GGA-PBEsol gives the band of the Si-H stretch of SiH bonded to three Si (3 modes per cell) at the reacting site after the step BH3(g) → BH2* + H* (at two bonded surface atoms (bare Si and bare Si)) on H-terminated Si(110) (apart from the reaction site) (supercell cross-section 1.3 nm²) (remark: not checked against measurements; the product may have lower forms) an out-of-plane IR intensity per cell of 12 km/mol. GGA-PBEsol gives the band of the antisymmetric C-H stretch of CH3 bonded to N (the highest in wavenumber of 3 such; one mode per cell) at the reacting site after the step O-H* + Mo(NtBu)2(NMe2)2 → O-Mo(NtBu)2(NMe2)* + HNMe2 on α-cristobalite SiO2(101) with 4.9 single silanols per nm² (1.6 nm² cell) (remark: not checked against measurements; the product may have lower forms) an out-of-plane IR intensity per cell of 0.5 km/mol.